Computed values

DFT (r2SCAN) gives Sr$_2$ZnAl$_2$ (Immm, orthorhombic) a Zn–Al nearest-neighbor distance of 2.67 Å and a Sr–Al nearest-neighbor distance of 3.38 Å.